Randomly placed Ru atoms on Ta sites in Ta2N (P-3m1) (3.0 per 100 lattice sites, or 5% of the Ta sites) was studied in DFT (PBEsol), where its RMS atomic displacement from lattice sites equals 0.09 Å and its largest eigenvalue of the strain tensor relative to the volume-matched perfect crystal, in any cell, accurate to within 2 points equals 1.1 %. Within DFT (PBEsol), randomly placed Ti atoms on Al sites in CuAl2 (I4/mcm) (11.9 per 100 lattice sites, or 18% of the Al sites) is found to have an RMS atomic displacement from lattice sites of 0.15 Å and a largest eigenvalue of the strain tensor relative to the volume-matched perfect crystal, in any cell, accurate to within 2 points of 1.2 %. Zirconium atoms randomly occupying rhodium lattice sites in metallic rhodium (Fm-3m) (defect-to-lattice-site ratio 2.9:100) was studied in DFT (PBEsol), where its RMS atomic displacement from lattice sites equals 0.04 Å and its largest eigenvalue of the strain tensor relative to the volume-matched perfect crystal, in any cell, accurate to within 2 points equals 0.1 %. Within DFT (PBEsol), randomly placed interstitial C atoms in CoSi (P213) (12.0 per 100 lattice sites, begun with parallel moments) (remark: the interstitials may not be on their most stable site; the lattice partly rebuilt itself on relaxing; a cell changed shape, which a film might not allow; not fully relaxed) is found to have an RMS atomic displacement from lattice sites of 0.39 Å, a largest eigenvalue of the strain tensor relative to the volume-matched perfect crystal, in any cell, accurate to within 2 points of 7.0 %, an average CN (interstitial–Si) of 2.7 and an average CN (interstitial–Co) of 3. Within DFT (PBEsol), tungsten atoms randomly occupying ruthenium lattice sites in ruthenium metal (P63/mmc) (defect-to-lattice-site ratio 12.0:100) is found to have an RMS atomic displacement from lattice sites of 0.03 Å and a largest eigenvalue of the strain tensor relative to the volume-matched perfect crystal, in any cell, accurate to within 2 points of 0.2 %. Randomly placed Cu atoms on Al sites in Al3Sc (Pm-3m) (12.0 per 100 lattice sites, or 16% of the Al sites) was studied in DFT (PBEsol), where its RMS atomic displacement from lattice sites equals 0.08 Å and its largest eigenvalue of the strain tensor relative to the volume-matched perfect crystal, in any cell, accurate to within 2 points equals 0.2 %. Within DFT (PBEsol), chromium atoms randomly occupying molybdenum lattice sites in molybdenum (Im-3m) (defect-to-lattice-site ratio 6.0:100, initial spin moments aligned parallel) is found to have an RMS atomic displacement from lattice sites of 0.03 Å and a largest eigenvalue of the strain tensor relative to the volume-matched perfect crystal, in any cell, accurate to within 2 points of 0.1 %. Within DFT (PBEsol), randomly placed Mo atoms on Ta sites in TaC (Fm-3m) (12.0 per 100 lattice sites, or 24% of the Ta sites) is found to have an RMS atomic displacement from lattice sites of 0.06 Å and a largest eigenvalue of the strain tensor relative to the volume-matched perfect crystal, in any cell, accurate to within 2 points of 0.2 %. Within DFT (PBEsol), niobium atoms randomly occupying nickel lattice sites in nickel monosilicide (Pnma) (3.1 defects per 100 lattice sites, i.e. 6% of the Ni sublattice) is found to have an RMS atomic displacement from lattice sites of 0.14 Å and a largest eigenvalue of the strain tensor relative to the volume-matched perfect crystal, in any cell, accurate to within 2 points of 2.0 %. Within DFT (PBEsol), randomly placed Nb atoms on Ti sites in TiSi2 (Fddd) (6.2 per 100 lattice sites, or 19% of the Ti sites) is found to have an RMS atomic displacement from lattice sites of 0.02 Å and a largest eigenvalue of the strain tensor relative to the volume-matched perfect crystal, in any cell, accurate to within 2 points of 0.1 %. Silver atoms randomly occupying iridium lattice sites in iridium (Fm-3m) (defect-to-lattice-site ratio 2.9:100) was studied in DFT (PBEsol), where its RMS atomic displacement from lattice sites equals 0.02 Å and its largest eigenvalue of the strain tensor relative to the volume-matched perfect crystal, in any cell, accurate to within 2 points equals 0.1 %.